ordered Mg$_{0.25}$Cd$_{0.75}$Te(331) surface in P-43m by r2SCAN+rVV10 => surface energy 0.48 J/m²
Zr$_2$Ge (zirconium germanide) in I4/mcm by DFT-r2SCAN => resistivity times mean free path 18.8 10⁻¹⁶ Ω m², resistivity times mean free path, along the best axis 11.4 10⁻¹⁶ Ω m², resistivity times mean free path, along the worst axis 28.1 10⁻¹⁶ Ω m², spin polarisation of the current, negative for the minority spin 0.00 %
Co-Ni-Al compound Co$_5$Ni$_3$Al$_{18}$ in Cm, compare: mixture by RPBE => volume in RPBE 14.25 Å³ per atom, formation energy in RPBE -0.459 eV per atom
Mg$_2$ZnS$_3$ (magnesium zinc sulfide) in Cc by strained cells' levels (r2SCAN, without spin-orbit coupling) => holes' deformation potential 1.9 eV
Zr$_3$Cu$_4$Si$_4$ (zirconium copper silicide) in Immm by DFT-r2SCAN => net moment 0.00 μB per atom
Y-Ni-Sn compound Y$_2$Ni$_2$Sn in Immm, (112) facet, spin-restricted by DFT-PBEsol => surface energy 1.21 J/m²
Lu-Cu-Be compound LuCu$_4$Be in R3m by the Boltzmann equation for a metal (r2SCAN, scaled by Ziman's formula, with PBEsol's spin-orbit correction) => phonon-limited resistivity at 77 K by Ziman's formula in r2SCAN, with any correction for spin-orbit coupling 2.12 μΩ cm
TiNbSbO$_6$ in Cc by DFT-r2SCAN => calculated band gap 2.64 eV
Ba$_3$RuO$_7$ (barium ruthenium oxide) in P4/mbm by r2SCAN, intrinsic part, bands filled at 300 K => spin Hall conductivity in r2SCAN with the spin along its own flow 4 ħ/e S/cm, spin Hall conductivity in r2SCAN -1 ħ/e S/cm
La$_3$AgO (lanthanum silver oxide) in Cmcm, (021) facet by r2SCAN+rVV10 => surface energy 0.99 J/m²
trigonal RuNiBa<sub>2</sub>O<sub>6</sub> in #164 by DFT-r2SCAN => shear modulus 64 GPa, Young's modulus 166 GPa
Ca-Mg-Sn compound Ca$_4$MgSn$_3$ in I4/mcm by DFT-r2SCAN => volume 28.6 Å³ per atom